| Compound | Case | Method | Wiberg bond order (WBO) of the titanium–oxygen bond to the leaving group | IAO-derived charge of the titanium center [e] | IAO atomic charge on the departing O atom [e] | Wiberg bond index of the forming Ti–F bond |
|---|---|---|---|---|---|---|
| the first transition state in the aqueous cleavage of the Ti-O bond of Ti(OH)3-OTi(OH)3 (a cluster model of TiO2) by HF2⁻ | 4 further explicit waters, etchant at 1 mol/L, a path on which the metal first binds the new group; at this point: Ti-F forms | ωB97M-V/SMD//B3LYP-D4 | 0.94 | 1.50 | -0.74 | 0.08 |